transition-state theory on r²SCAN+rVV10 gives the reaction Hf(NMe2)4 → C8H23HfN4* + H* (by C-H scission; Hf(NMe2)4 = tetrakis(dimethylamido)hafnium) at a full inhibitor layer of pentanenitrile (bound by BuCN → C5H8N* + ½ H2; 2.5 per nm²) on pristine Ru(0001) (1.57 nm² cell, gas at 10 Pa) (remark: not checked against measurements; assumes that the H is carried off; with estimated vibrations) a log₁₀ of the net reaction rate per surface site (s⁻¹) at 150 °C, side reactions ignored of -1.8, a log₁₀ of the net reaction rate per surface site (s⁻¹) at 250 °C, side reactions ignored of -2.7 and a log₁₀ of the net reaction rate per surface site (s⁻¹) at 350 °C, side reactions ignored of -3.3.
r²SCAN+rVV10 gives the reaction AlEt3 → C6H14Al* + H* (by C-H scission; AlEt3 = triethylaluminium) at a full inhibitor layer of aniline (bound by aniline → C6H6N* + ½ H2; 5.4 per nm²), less one molecule per cell, on pristine Cu(111) (1.48 nm² cell) (remark: not checked against measurements) an energy of the transition state with respect to the separated reactants of 0.43 eV, an activation barrier relative to the adsorbed state of 1.15 eV, a change in transition-state energy due to the inhibitor (inhibited − uninhibited, most favorable site on each) of 0.90 eV and a reaction energy from the separated reactants to the adsorbed products of 0.12 eV.